Calculated properties

hydroxylated (101) face of α-cristobalite SiO2 with 4.9 OH nm⁻² present as single silanols, band of the Si-O stretch of OH bonded to Hf and Si (mixed with the torsion of OH bonded to Si; 2 modes per cell) at the reacting site before the step Hf-O-H* + ZrCl4 → Hf-O-ZrCl3* + HCl (earlier: HfCl4 binds at O-H and loses Cl as HCl, then H2O replaces the grafted group's Cl with OH, releasing HCl (three times)), lateral cell size 1.6 nm² / GGA-PBEsol (remark: not checked against measurements; rough, from few k-points) / infrared intensity (per cell, summed over both in-plane directions): 240 km/mol